{"formula": "amorphous In-Ga-Zn-O (In:Ga:Zn = 4:2:3)", "case": "O atom (bonded to 3 In and 1 Zn at 2.00 to 2.32 Å), defect-free, quenched sample 5", "xc": "r2SCAN with semicore states", "remark": "such values missed their lab check; a learned potential made the glass", "quadrupole coupling C_Q of ¹⁷O [MHz]": 3.10}
{"formula": "amorphous InGaZnO4 of low density (5.24 g/cm³)", "case": "O atom (bonded to 1 In, 2 Ga and 1 Zn at 1.88 to 2.22 Å), defect-free, quenched sample 3", "xc": "LAK on r2SCAN geometries", "remark": "such values missed their lab check; a learned potential made the glass", "quadrupole coupling C_Q of ¹⁷O [MHz]": 2.06}
{"formula": "amorphous In-Ga oxide (In:Ga = 1:1)", "case": "O atom (bonded to 2 In and 1 Ga; 3.15 Å from the defect) at an O vacancy holding two H (charge +2; as one H on metal and a hydroxyl; the missing O was bonded to 1 In and 2 Ga; nearest metals Ga at 1.6 Å, In at 2.1 Å, Ga at 2.7 Å, Ga at 3.0 Å and In at 3.2 Å)", "xc": "LAK on r2SCAN geometries", "remark": "such values missed their lab check; a learned potential made the glass; the sign means little, as η is near 1", "quadrupole coupling C_Q of ¹⁷O [MHz]": 3.93}
{"formula": "amorphous In-Ga-Zn-O (In:Ga:Zn = 4:1:1)", "case": "O atom (bonded to 3 In and 1 Ga at 2.06 to 2.38 Å), defect-free, quenched sample 1", "xc": "HSE06 on r2SCAN geometries", "remark": "such values missed their lab check; a learned potential made the glass", "quadrupole coupling C_Q of ¹⁷O [MHz]": 2.02}
{"formula": "amorphous In-Ga-Zn-O (In:Ga:Zn = 3:1:1)", "case": "O atom (bonded to 2 In and 1 Ga at 1.88 to 2.15 Å) (the higher in coupling of 2 such), defect-free, quenched sample 4", "xc": "r2SCAN with semicore states", "remark": "such values missed their lab check; a learned potential made the glass", "quadrupole coupling C_Q of ¹⁷O [MHz]": 3.30}
{"formula": "amorphous In-Ga-Zn oxide (In:Ga:Zn = 1:3:6)", "case": "O atom (bonded to 1 In, 1 Ga and 2 Zn at 1.81 to 2.34 Å), defect-free, quenched sample 4", "xc": "r²SCAN", "remark": "such values missed their lab check; a learned potential made the glass", "quadrupole coupling C_Q of ¹⁷O [MHz]": -3.65, "field-gradient asymmetry η": 0.56}
{"formula": "amorphous In-Zn oxide (In:Zn = 1:2)", "case": "O atom (bonded to 2 In and 2 Zn; 2.38 Å from the defect) at interstitial H (charge +1; as a hydroxyl; nearest metals Zn at 2.4 Å, Zn at 2.6 Å, Zn at 2.6 Å, In at 2.7 Å and Zn at 2.8 Å)", "xc": "r²SCAN", "remark": "such values missed their lab check; a learned potential made the glass", "quadrupole coupling C_Q of ¹⁷O [MHz]": 0.99, "field-gradient asymmetry η": 0.55}
{"formula": "amorphous In-Zn oxide (In:Zn = 1:5)", "case": "O atom (bonded to 1 In and 3 Zn; 3.92 Å from the defect) at interstitial H (charge -1; as H on metal; nearest metals Zn at 1.6 Å, Zn at 1.9 Å, Zn at 2.4 Å, Zn at 2.4 Å and Zn at 2.9 Å)", "xc": "LAK on r2SCAN geometries", "remark": "such values missed their lab check; a learned potential made the glass; usually not the lowest form at this charge; the sign means little, as η is near 1", "quadrupole coupling C_Q of ¹⁷O [MHz]": 1.28}
{"formula": "amorphous InZnO_x (In/Zn = 1/3)", "case": "O atom (bonded to 1 In and 3 Zn at 1.97 to 2.16 Å), defect-free, quenched sample 1", "xc": "HSE06 on r2SCAN geometries", "remark": "such values missed their lab check; a learned potential made the glass", "quadrupole coupling C_Q of ¹⁷O [MHz]": 1.47}
{"formula": "amorphous In-Ga-Zn-O (In:Ga:Zn = 3:1:2)", "case": "O atom (bonded to 1 In, 1 Ga and 2 Zn at 1.97 to 2.24 Å), defect-free, quenched sample 5", "xc": "LAK on r2SCAN geometries", "remark": "such values missed their lab check; a learned potential made the glass", "quadrupole coupling C_Q of ¹⁷O [MHz]": 2.81}
{"formula": "amorphous In-Ga-Zn-O (In:Ga:Zn = 1:2:1)", "case": "O atom (bonded to 1 In, 1 Ga and 1 Zn at 1.80 to 2.06 Å), defect-free, quenched sample 3", "xc": "r2SCAN with semicore states", "remark": "such values missed their lab check; a learned potential made the glass", "quadrupole coupling C_Q of ¹⁷O [MHz]": 5.23}
{"formula": "amorphous InGaO_x (In/Ga = 3/1)", "case": "O atom (bonded to 2 In and 1 Ga; 3.35 Å from the defect) at interstitial H (charge -1; as a hydroxyl; nearest metals Ga at 2.4 Å, Ga at 2.5 Å, In at 2.7 Å, Ga at 2.8 Å and In at 3.0 Å)", "xc": "LAK on r2SCAN geometries", "remark": "such values missed their lab check; a learned potential made the glass; it may ionize in a larger cell; metals trap two of the electrons, and in HSE06 such forms are almost never as stable as charge +1; includes a lasting rearrangement of the glass; the sign means little, as η is near 1", "quadrupole coupling C_Q of ¹⁷O [MHz]": 4.16}
{"formula": "amorphous In-Ga-Zn-O (In:Ga:Zn = 2:2:1)", "case": "O atom (of a hydroxyl; neighbours In at 2.08 Å (which has 5 O), In at 2.26 Å (6 O), In at 2.59 Å (5 O); H at 0.986 Å; 0.99 Å from the defect) at interstitial H (charge -1; as a hydroxyl; nearest metals In at 2.6 Å, In at 2.6 Å, In at 2.7 Å, Ga at 2.8 Å and In at 2.8 Å)", "xc": "LAK on r2SCAN geometries", "remark": "such values missed their lab check; a learned potential made the glass; it may ionize in a larger cell; metals trap two of the electrons, and in HSE06 such forms are almost never as stable as charge +1", "quadrupole coupling C_Q of ¹⁷O [MHz]": -5.28, "field-gradient asymmetry η": 0.72}
{"formula": "amorphous In-Ga-Zn-O (In:Ga:Zn = 2:1:2)", "case": "O atom (bonded to 2 In and 1 Ga; to 2 In, 1 Ga and 1 Zn without the defect; 3.73 Å from the defect) at interstitial H (charge -1; as H on metal; nearest metals Zn at 1.8 Å, In at 1.8 Å, Zn at 3.0 Å, Ga at 3.0 Å and In at 3.0 Å)", "xc": "r²SCAN", "remark": "such values missed their lab check; a learned potential made the glass; usually not the lowest form at this charge; includes a lasting rearrangement of the glass", "quadrupole coupling C_Q of ¹⁷O [MHz]": -4.00, "field-gradient asymmetry η": 0.28}
{"formula": "amorphous In-Ga-Zn-O (In:Ga:Zn = 5:1:6)", "case": "O atom (bonded to 1 In and 3 Zn at 1.99 to 2.25 Å), defect-free, quenched sample 4", "xc": "HSE06 on r2SCAN geometries", "remark": "such values missed their lab check; a learned potential made the glass", "quadrupole coupling C_Q of ¹⁷O [MHz]": -1.40}
{"formula": "amorphous In-Ga-Zn-O (In:Ga:Zn = 1:3:2)", "case": "O atom (bonded to 2 Ga and 1 Zn; 3.85 Å from the defect) at interstitial H (charge +1; as a hydroxyl; nearest metals Zn at 2.4 Å, Ga at 2.4 Å, In at 2.7 Å, Zn at 3.1 Å and In at 3.1 Å)", "xc": "r²SCAN", "remark": "such values missed their lab check; a learned potential made the glass", "quadrupole coupling C_Q of ¹⁷O [MHz]": 5.37, "field-gradient asymmetry η": 0.55}
{"formula": "amorphous InGaO_x (In/Ga = 1/2)", "case": "O atom (neighbours Ga at 1.83 Å (which has 4 O), Ga at 1.86 Å (4 O), Ga at 1.94 Å (3 O); 3.0 Å from the defect) at an O vacancy (charge 0; the missing O was bonded to 1 In and 2 Ga; nearest metals Ga at 1.6 Å, Ga at 1.7 Å, In at 2.2 Å, In at 3.3 Å and Ga at 3.5 Å)", "xc": "r²SCAN", "remark": "such values missed their lab check; a learned potential made the glass", "quadrupole coupling C_Q of ¹⁷O [MHz]": 5.99, "field-gradient asymmetry η": 0.42}
{"formula": "amorphous GaZnO_x (Ga/Zn = 1/1)", "case": "O atom (neighbours Ga at 1.83 Å (which has 5 O), Ga at 1.88 Å (5 O), Zn at 1.93 Å (5 O); 3.88 Å from the defect) at interstitial H (charge -1; as H on metal; nearest metals Zn at 1.6 Å, Ga at 2.2 Å, Ga at 2.4 Å, Ga at 2.9 Å and Ga at 3.0 Å)", "xc": "LAK on r2SCAN geometries", "remark": "such values missed their lab check; a learned potential made the glass; usually not the lowest form at this charge", "quadrupole coupling C_Q of ¹⁷O [MHz]": 3.78, "field-gradient asymmetry η": 0.84}
{"formula": "amorphous GaZnO_x (Ga/Zn = 5/1)", "case": "O atom (bonded to 3 Ga; 3.33 Å from the defect) at interstitial H (charge -1; as H on metal; nearest metals Zn at 1.7 Å, Ga at 1.7 Å, Zn at 3.1 Å, Ga at 3.2 Å and Zn at 3.2 Å)", "xc": "LAK on r2SCAN geometries", "remark": "such values missed their lab check; a learned potential made the glass; usually not the lowest form at this charge; includes a lasting rearrangement of the glass", "quadrupole coupling C_Q of ¹⁷O [MHz]": 5.79}
{"formula": "amorphous In-Ga-Zn oxide (In:Ga:Zn = 2:3:1)", "case": "O atom (bonded to 3 Ga; 3.95 Å from the defect) at interstitial H (charge -1; as a hydroxyl; nearest metals Ga at 2.3 Å, Ga at 2.4 Å, Ga at 2.5 Å, In at 2.5 Å and In at 2.8 Å)", "xc": "LAK on r2SCAN geometries", "remark": "such values missed their lab check; a learned potential made the glass; it may ionize in a larger cell; metals trap two of the electrons, and in HSE06 such forms are almost never as stable as charge +1", "quadrupole coupling C_Q of ¹⁷O [MHz]": 4.59}
{"formula": "amorphous form of Ga2O3", "case": "O atom (bonded to 3 Ga at 1.88 to 1.99 Å), defect-free, quenched sample 3", "xc": "r2SCAN with semicore states", "remark": "such values missed their lab check; a learned potential made the glass", "quadrupole coupling C_Q of ¹⁷O [MHz]": 6.39}
{"formula": "amorphous In-Ga-Zn-O (In:Ga:Zn = 2:1:1)", "case": "O atom (bonded to 3 In and 1 Zn; 3.52 Å from the defect) at interstitial H (charge +1; as a hydroxyl; nearest metals Ga at 2.5 Å, In at 2.6 Å, In at 2.6 Å, Zn at 2.8 Å and In at 2.9 Å)", "xc": "HSE06 on r2SCAN geometries", "remark": "such values missed their lab check; a learned potential made the glass", "quadrupole coupling C_Q of ¹⁷O [MHz]": 3.24}
{"formula": "amorphous In-Ga-Zn oxide (In:Ga:Zn = 10:1:1)", "case": "O atom (bonded to 3 In; 3.04 Å from the defect) at an O vacancy holding two H (charge +2; as one H on metal and a hydroxyl; the missing O was bonded to 3 In and 1 Zn; nearest metals In at 1.9 Å, In at 2.3 Å, Zn at 2.6 Å, In at 2.8 Å and In at 3.4 Å)", "xc": "HSE06 on r2SCAN geometries", "remark": "such values missed their lab check; a learned potential made the glass", "quadrupole coupling C_Q of ¹⁷O [MHz]": 4.03}
{"formula": "amorphous InGaO_x (In/Ga = 1/5)", "case": "O atom (bonded to 3 Ga; 2.84 Å from the defect) at an O vacancy holding one H (charge -1; as H on metal; the missing O was bonded to 3 Ga; nearest metals Ga at 1.6 Å, In at 1.8 Å, Ga at 2.1 Å, Ga at 3.1 Å and Ga at 3.4 Å)", "xc": "LAK on r2SCAN geometries", "remark": "such values missed their lab check; a learned potential made the glass; metals trap two of the electrons, and in HSE06 such forms are almost never as stable as charge +1", "quadrupole coupling C_Q of ¹⁷O [MHz]": 6.39}